Computed values

Task: estimate the scalar-relativistic r2SCAN result for a neutral Ga atom interacting with a neutral Tc atom in vacuum (most stable electronic state found).
Answer: highest occupied orbital eigenvalue εH at 0.3 Å -1.36 eV, highest occupied orbital eigenvalue εH at 0.35 Å -4.18 eV, highest occupied orbital eigenvalue εH at 0.4 Å -4.80 eV, highest occupied orbital eigenvalue εH at 0.45 Å -4.15 eV, highest occupied orbital eigenvalue εH at 0.5 Å -3.74 eV and highest occupied orbital eigenvalue εH at 0.6 Å -4.85 eV

Q: What does HSE06 on r2SCAN geometries give for an In atom (bonded to 5 O at 2.07 to 2.54 Å) in a-InGaZnO (In:Ga:Zn = 3:1:2) (quenched, defect-free, sample ID 2) (remark: such values missed their lab check, which had only other elements; a learned potential made the glass)?
A: The ¹¹⁵In C_Q is 211 MHz.

Q: What does r2SCAN give for a Ga atom (neighbours O at 1.91, 1.93, 2.05, 2.10 and 2.12 Å; H at 1.76 Å; nearest metal Ga at 2.99 Å; 1.76 Å from the defect) at an O vacancy holding one H (charge -1; as H on metal; the missing O was bonded to 2 In and 1 Ga; nearest metals Zn at 1.5 Å, In at 1.9 Å, Zn at 2.1 Å, Zn at 2.6 Å and Ga at 3.0 Å) in amorphous InGaZnO4 cooled from the melt at 270 K/ps (remark: such values missed their lab check; a learned potential made the glass; metals trap two of the electrons, and in HSE06 such forms are almost never as stable as charge +1; includes a lasting rearrangement of the glass)?
A: The ⁷¹Ga quadrupole coupling C_Q (eQV_zz/h) is 17.1 MHz and the ηQ is 0.53.

Task: estimate the LDA on r2SCAN+rVV10 geometries result for a free-standing (100) slab of nonpolar orthorhombic (Pbcn) HfO2 with 6 cation layers (clean surfaces, biaxial strain ε = -3%, indices of the 4.9 × 5.7 × 5.2 Å bulk cell) (remark: not checked against measurements).
Answer: parent-crystal energy at the film's strain, referenced to the bulk monoclinic P21/c phase at zero strain 191.4 meV per cation